Simulation summary

stillwellite-type BaBPO₅ / r2SCAN meta-GGA / largest longitudinal e: 0.10 C/m² / largest longitudinal d: 1.4 pC/N / largest shear d: 5.2 pC/N / size of hydrostatic d: 0.0 pC/N / largest longitudinal g: 19.5 mV m/N / largest thickness coupling k2: 0.1 %
orthorhombic NbCuK₂Se₄ in Fddd / r2SCAN+rVV10 / rms displacement at 298 K (K, a): 0.170 Å / rms displacement at 298 K (K, b): 0.172 Å / rms displacement at 298 K (K, c): 0.174 Å / rms displacement at 298 K (Cu, a): 0.108 Å / rms displacement at 298 K (Cu, b): 0.160 Å / rms displacement at 298 K (Cu, c): 0.170 Å
tetragonal InCu₂Tm₂ in P4/mbm / r2SCAN meta-GGA / plasma energy: 4.1 eV / root mean square Fermi speed: 0.40 ×10⁶ m/s / states of both spins at Fermi level: 0.82 per eV per atom / electron phonon coupling lambda: 0.56 / transport electron phonon coupling: 0.62 / phonon energy below which half of the transport coupling lies: 11 meV
Mg2InTaN4 in I-42m / r2SCAN meta-GGA / powder d: 7.24 pm/V / largest d with pump and harmonic polarised alike: 9.90 pm/V / Miller ratio: 0.092 pm/V
orthorhombic Pd₃Rb₂S₄ in Fddd / r2SCAN meta-GGA / highest phonon frequency: 356 cm-1 / mean phonon frequency: 174 cm-1 / Debye temperature of the mean phonon frequency: 334 K / widest phonon gap: 43 cm-1 / zero point energy: 32.4 meV/atom / isochoric specific heat at 298 K: 0.336 J/(g K)
marcasite-type RuTe₂, T = 600 K / r2SCAN meta-GGA / lattice thermal conductivity (a): 11 W/(m K) / lattice thermal conductivity (b): 10 W/(m K) / lattice thermal conductivity (c): 13 W/(m K)
CH5ClNO3PZn in P21/c / r2SCAN and r2SCAN+rVV10 / highest polar longitudinal frequency: 3394 cm-1
tetragonal Cd₂TeS in I-42d / r2SCAN and r2SCAN+rVV10 / electronic permittivity: 6.61 / ionic permittivity: 3.51 / refractive index: 2.57 / birefringence: 0.019 / reflectance below the gap: 0.193 / electronic polarisability: 18.3 Å³ per formula unit
rhombohedral PtSe₂ in R-3m, T = 600 K / r2SCAN+rVV10 / lattice thermal conductivity: 19 W/(m K) / isotopically pure lattice thermal conductivity: 19 W/(m K) / lattice thermal conductivity in 100 nm grains: 12 W/(m K) / lattice thermal diffusivity: 10 mm²/s / isochoric heat capacity: 1.86 MJ/(m³ K) / heat capacity weighted anharmonic linewidth percent of frequency: 0.74
cubic pyrochlore Ti₂Bi₂O₇, valence-band holes / HSE06 + spin-orbit coupling / Seebeck coefficient at 900 K (doping 1e+18 per cm³): 873 μV/K / Seebeck coefficient at 900 K (doping 1e+19 per cm³): 675 μV/K / Seebeck coefficient at 900 K (doping 1e+20 per cm³): 476 μV/K / Seebeck coefficient at 900 K (doping 1e+21 per cm³): 276 μV/K
hexagonal Ba₃RhC₃N₃ in P6₃/m / r2SCAN + spin-orbit coupling (remark: The undoped crystal's own electrons and holes change the coefficient by 10 μV/K or more up to 10¹⁹ per cm³ at 600 K and up to 10²⁰ at 900 K, and the second set's often at heavier doping and lower temperature too. Those values, of which some even have their sign reversed, hang on the gap, and on giving electrons and holes the same relaxation time. r2SCAN usually makes a gap too narrow. HSE06 gives these bands a gap of 0.97 eV) / undoped conductivity over relaxation time (a, 300 K): 8e-05 ×10¹⁸ per Ω m s / undoped conductivity over relaxation time (a, 600 K): 0.043 ×10¹⁸ per Ω m s / undoped conductivity over relaxation time (a, 900 K): 0.41 ×10¹⁸ per Ω m s / undoped conductivity over relaxation time (c, 300 K): 7.4e-05 ×10¹⁸ per Ω m s / undoped conductivity over relaxation time (c, 600 K): 0.042 ×10¹⁸ per Ω m s / undoped conductivity over relaxation time (c, 900 K): 0.42 ×10¹⁸ per Ω m s
Sr3FeMoO7 in I4mm / r2SCAN+U / net moment: 0.00 μB/atom